Task: estimate the LAK ΔSCF on r2SCAN geometries result for a Ta atom (bonded to 1 O at 2.08 Å, 5 N at 2.23 to 2.39 Å and 1 Ta at 2.75 Å; 2.9 Å from the defect's centre; in the electrode's outer plane) at H on O's site (1.9 Å into the amorphous HfO2 from the electrode's outer plane) in a stack of TaN(001)–amorphous HfO2–TaN(001) junction with O added at an areal density of 4.8 nm⁻² (remark: atoms' shifts narrowly missed their lab check; one small model of the interface; the stack has a lower, rebuilt form; includes a wider rearrangement of the stack; atoms move off their sites).
Answer: Ta 4f core-level shift relative to the same atom in the defect-free structure -0.26 eV